Computed values

| formula | case | functional | remark | (+1/-1) charge transition level below the CBM [eV] |
|---|---|---|---|---|
| F_O in low-density a-InGaZnO₄ (5.53 g/cm³) | at an O site originally bonded to Zn at 1.84 Å, Zn at 1.87 Å, In at 2.11 Å | HSE06 (relaxed in HSE06) | a learned potential made the glass; not checked against measurements; one site in one model; may include the glass's own relaxation; the ion has left its site, so it's more like an interstitial near a neutral vacancy; includes a lasting rearrangement of the glass; the glass itself moved as HSE06 relaxed it | -0.56 |